PET-OMat-S+D3(BJ) (machine-learned potential) run on SrCa2Cd3Se6 (C2) (remark: doubtful: the cell and its end members may not have kept one structure) finished: formation energy referenced to the C2/m phases of SrCa5Se6 and SrCd5Se6 = 22.40 meV atom⁻¹
HSE06 run on monoclinic ordered Sr0.5Ca0.5Cd2Se3 (C2) (remark: doubtful: it includes the strain energy of another functional's geometry) finished: formation energy referenced to the C2/m phases of SrCa5Se6 and SrCd5Se6 = 12.79 meV atom⁻¹